| formula | system | functional | remark | result |
|---|---|---|---|---|
| unsupported 8-cation-layer Hf0.5Zr0.5O2 (112) slab cleaved from the tetragonal P42/nmc phase | indexing cell: 3.6 × 3.6 × 5.2 Å, cation order: alternating Hf/Zr planes, HCl coverage: 1 per 37 Å² cell on each face | r²SCAN+rVV10 | not checked against measurements; it may have no barrier to the lower form; sensitive to the arrangement of H; only metastable | spacing between cation layers 1 and 2 (counted from the face with the higher vacuum level) 1.669 Å; spacing between cation layers 2 and 3 (counted from the face with the higher vacuum level) 1.890 Å; spacing between cation layers 3 and 4 (counted from the face with the higher vacuum level) 1.812 Å; spacing between cation layers 4 and 5 (counted from the face with the higher vacuum level) 1.804 Å; spacing between cation layers 5 and 6 (counted from the face with the higher vacuum level) 1.817 Å; spacing between cation layers 6 and 7 (counted from the face with the higher vacuum level) 1.852 Å |
| free-standing rutile (P42/mnm) GeO2(101) slab with 6 cation layers | (2×1) surface cell, 2 extra O in peroxide form per face per 46 Å² | r²SCAN+rVV10 | not checked against measurements | spacing between cation layers 1 and 2 (counted from the surface, mean of both faces) 2.454 Å; spacing between cation layers 2 and 3 (counted from the surface, mean of both faces) 2.407 Å; spacing between cation layers 3 and 4 (counted from the surface, mean of both faces) 2.408 Å |